transition-state theory on rev-vdW-DF2//r²SCAN+rVV10 gives the reaction [CH3O3S]* + MoO2Cl2 → Cl* + [CH3O3S]MoO2Cl* at a full inhibitor layer of methanesulfonic acid (bound by MeSO3H → CH3SO3* + ½ H2; 5.6 per nm²) on clean TiN (100) facet (1.78 nm² periodic slab, gas held at 10 Pa) (remark: not checked against measurements; from a constrained structure, not a true saddle; with estimated vibrations) a log10 γ (γ = reaction probability per collision) at 400 °C of -38.9.
transition-state theory on rev-vdW-DF2//r²SCAN+rVV10 gives the reaction C6H6O3P* + H* → PhPO3H2 at a full inhibitor layer of phenylphosphonic acid (bound by PhPO3H2 + OH* → PC6H5O3* + H* + H2O; 3.3 per nm²) on amorphous HfO2 film surface with an areal OH density of 6.7/nm² (cell footprint 1.19 nm²) (remark: r2SCAN+rVV10 missed its lab check on layers' densities and losses; no saddle was found; one patch of a glass that a learned potential made; the loss may only thin the layer; with estimated vibrations) a log10(r_net / s⁻¹) per site at 150 °C, competing reactions neglected of -25.3, a log10(r_net / s⁻¹) per site at 250 °C, competing reactions neglected of -16.9, a log10(r_net / s⁻¹) per site at 350 °C, competing reactions neglected of -11.3 and a log10(r_net / s⁻¹) per site at 450 °C, competing reactions neglected of -7.3.